formula; space group; case; theory; remark; thermoelectric power (TEP) at room temperature with doping of 1e+18 per cubic centimetre [μV K⁻¹]; thermoelectric power (TEP) at room temperature with doping of 1e+19 per cubic centimetre [μV K⁻¹]; thermoelectric power (TEP) at room temperature with doping of 1e+20 per cubic centimetre [μV K⁻¹]; thermoelectric power (TEP) at room temperature with doping of 1e+21 per cubic centimetre [μV K⁻¹]
elpasolite Cs2NaScF6; Fm-3m; electrons; HSE06 with spin–orbit coupling; The electrons are so heavy that they may hop rather than move in bands, which the calculation assumes; -838; -640; -442; -247
BaB2Se6; #64; holes; HSE06 with spin–orbit coupling; -; 459; 266; 111; 40
CaSO4; P6222; holes; r2SCAN with spin–orbit coupling; -; 670; 472; 278; 112
ordered ZnSiAs1.5P0.5; #5; holes; r2SCAN with spin–orbit coupling; -; 399; 226; 117; 47